r2SCAN meta-GGA run on CrVN2 (P-6m2) finished: largest atomic magnetic moment = 1.60 μ_B, net magnetization = 0.00 T, abs((N_↑ − N_↓)/(N_↑ + N_↓)) at EF = 0.00 %, energy change from FM to the most stable non-FM ordering = -99 meV per magnetic atom
r²SCAN+rVV10, against HSE06's band edges run on chalcopyrite cadmium silicon arsenide, Ge-on-As substitution (Ge_As) finished: depth of the impurity acceptor level above the top of the valence band = 0.43 eV, deepest defect level measured from the nearest band edge = 0.43 eV
r²SCAN+rVV10 run on Ba10V6O25(10-10) slab (P-6) finished: surface energy σ = 0.74 J/m²
DFT-LDA run on 4H-GaAs (P63mc), (10-10) surface finished: surface energy σ = 0.86 J/m²; vs experimental value: GaAs (zinc-blende, F-43m): surface energy = 0.86 J/m² ((110) face)